Simulation summary

## CaCrO4 in I41/amd, (110) surface, 7.8 Å film
PBE results
remark: doubtful
conduction band minimum below the vacuum level: 5.19 eV

## BaTe, (110) film, about 10 Å thick, with Ca for the outermost Ba
HSE06@PBE results
calculated VBM–CBM gap: 2.43 eV

## Mg2ClBr3 in P2/m, sheet, 2 layers
HSE06@PBE results
calculated minimum direct band gap: 5.968 eV

## hexagonal titania in No. 180
r2SCAN results
remark: doubtful
orientationally averaged effective hole mass (harmonic average): 1.735 mₑ
expt.: TiO2 (anatase, I41/amd): hole mass 0.8 m_e

## monoclinic BaSeS (010) surface in No. 9, film thickness 4.9 Å
PBE+D3 results
valence band maximum below the vacuum level: 5.39 eV

## trigonal ordered In0.5Ga0.5Se in No. 156, 2D sheet, number of layers: 3
PBE0@PBE results
remark: doubtful
valence band maximum below the vacuum level: 6.37 eV

## Al2B2PN3 in Imm2
PBE+D3(BJ) results
mass per unit volume: 2.662 g cm⁻³
average nearest-neighbor distance: 1.671 Å
lattice parameter along the a axis: 2.823 Å
b-axis length: 29.44 Å
unit-cell edge length c: 4.460 Å
mean nearest-neighbor distance d_NN(N): 1.600 Å

## tetragonal In3AsSb2 in No. 119, neutral missing indium atom (next to 4 Sb), pure-element reservoirs, 30-atom supercell
PBEsol results
remark: doubtful
E_f: 2.27 eV

## Sn2PbSi in P21/m, Sb substituting for Pb, 1 in 8
r2SCAN results
density of states within about 0.4 eV of the Fermi energy: 0.148 states/eV per atom

## cubic BZO, neutral interstitial hydrogen, periodic cell with 35 atoms
PBEsol results
largest host-atom relaxation distance: 0.301 Å

## tetragonal ordered Mg0.8Cd0.2S (100) surface in No. 119, film thickness 4.0 Å
r²SCAN+rVV10 results
valence band maximum below the vacuum level: 6.48 eV

## monoclinic magnesium metasilicate (100) surface in No. 12, film thickness 20.8 Å
PBE+D3(BJ) results
remark: doubtful: it includes the strain energy of another functional's geometry
γ_surf: 1.37 J/m²

## strontium fluoride, (111) slab, approx. thickness 10 Å, Cl instead of the outermost F
revPBE+D3(BJ) results
conduction band minimum below the vacuum level: 3.32 eV

## L10 NiCu (110) surface, film thickness 3.5 Å
BLYP results
work function: 4.45 eV

## fluorite-type AuGa2 (111) surface, film thickness 3.5 Å
r2SCAN results
calculated VBM–CBM gap: 0.00 eV
expt.: bulk AuGa2 (CaF2 type, Fm-3m): band gap 0 eV (a metal, no gap)

## TiSi in Cmmm, neutral Ti vacancy, 32-atom cell, Si-rich
MACE-MPA-0 (machine-learned potential) results
E_f: 0.10 eV